crystal  space group  method  incompressibility [GPa]
HfZrS6  Pm  r2SCAN+rVV10  44
CHf₂In  R3̄m  r²SCAN  137
KCdBr3  R-3  r²SCAN  21
Ag₂PS₃  P2₁/c  r²SCAN  32
Ti2BeB3  Imm2  r²SCAN  221
Ta3Al  Pm-3n  r²SCAN  186
Zr2Sn  P63/mmc  GGA-PBEsol  117
GeLiMgN₅Si₂  P2₁  r²SCAN  170
CN₄Si₂  P6₃/m  r2SCAN+rVV10  177
MgAgAs-type LuNiSb  -  r²SCAN  106
Bi₈Te₉  R3̄m  r2SCAN+rVV10  31
DyCuCd  P-62m  r²SCAN  81